RPBE run on hexagonal Na3P, substitutional germanium impurity at the phosphorus site, on 1 of 6 sublattice sites finished: substitution energy = 1.6 eV
GGA-PBE run on MgSr (Pm-3m, No. 221), (110) surface plane, t_film = 17.8 Å finished: density of states within about 0.2 eV of the Fermi level = 1.011 states/eV per atom
GGA-PBEsol run on Nb2CN (Pmmn, No. 59), (010) surface plane, t_film = 4.4 Å finished: work function = 3.4 eV
revPBE run on B2 FeCo finished: density of states within about 0.2 eV of the Fermi level = 0.611 states/eV per atom, mean Fermi velocity = 4.341 10⁵ m/s, spin polarisation near the Fermi level = -50.23 %, largest spin moment on one atom = 2.799 μB; vs expt.: ordered moment 2.9 μB (for Fe)
GGA-PBE run on SnAg6Sb (Pmm2, No. 25), substitutional zinc impurity at the tin site, on 1 of 4 sublattice sites finished: substitution energy = 0.1 eV
GGA-PBEsol run on Na2CaOF2 (P4/mmm), La substituting for Ca, under +1% of biaxial strain in the (001) plane (on the ordered crystal's own axes), 1 in 4 (remark: doubtful) finished: net spin moment of the cell = 0.343 μB, largest spin moment on one atom = 0.004 μB
LDA run on Ga3Al3As2Sb4 (C222, No. 21) finished: electron effective mass = 0.06 electron masses
r2SCAN+rVV10 run on GaInSe3 (R3m, No. 160), two-dimensional structure, 1-layer slab finished: formation energy = -0.6 eV per atom
GGA-PBE run on PbSe (Cmcm, No. 63), two-dimensional structure, 4-layer-thick film finished: electron affinity = 3.4 eV; vs expt.: PbSe (Fm-3m): electron affinity 4.2 eV
GGA-PBEsol run on In4P3Sb (I-42m) finished: elastic constant C44 = 37.76 GPa, Poisson's ratio (Hill average) = 0.292, Vickers hardness (empirical estimate) = 4.317 GPa, longitudinal speed of sound in a polycrystal = 4.370 km/s, transverse speed of sound in a polycrystal = 2.369 km/s, elastic Debye temperature = 260.9 K
GGA-PBEsol run on GeSi5 (Cm, No. 8), substitutional arsenic impurity at the silicon site (site 1 of 10), on 1 of 30 sublattice sites finished: calculated gap between filled and empty levels = 0.000 eV
GGA-PBEsol run on Al4CuRu (R-3m, No. 166), neutral copper vacancy, simulation box of 24 atoms finished: mean outward shift of the defect site's first shell of neighbours = -0.005 Å, largest shift of a host atom = 0.015 Å
GGA-PBE run on HfSiO4 (I4_1/amd, No. 141), (110) surface plane, t_film = 9.3 Å finished: ionization energy = 7.9 eV
GGA-PBE run on Sn2AuPd (P-3m1, No. 164), (11-20) surface plane, t_film = 8.5 Å finished: density of states within about 0.2 eV of the Fermi level = 0.649 states/eV per atom
GGA-PBEsol run on AlCdCuMn (P4mm, No. 99), (110) surface plane, t_film = 4.0 Å finished: magnetic moment = 0.8 μB per atom
GGA-PBE run on MnP-type RhGe, (100) surface plane, t_film = 5.7 Å finished: work function = 4.7 eV